Simulation summary

At the RPBE ΔSCF on r2SCAN+rVV10 geometries level, a surface Mo atom (bonded to H, O and 10 Mo; 1.1 Å below the adsorbate-free surface's top heavy atom) beside intact adsorbed GeH4 on (110) surface of molybdenum with a 2×1 superstructure of oxygen in threefold hollows at half-monolayer coverage (coverage 0.89 per nm²) (remark: its lab check passed, but had no case like this; at best metastable, as a reacted form is lower) shows a core-level Mo 3d5/2 binding energy (from the Fermi level, calibrated to one measured line) of 228.01 eV and a core-level Mo 3d5/2 binding-energy shift (relative to the substrate's own line) of 0.11 eV.